Computed values

Hf1 Zr1 [#187], (11-20) surface, slab thickness = 4.8 Å
functional: DFT (PBE)
work function Φ: 3.33 eV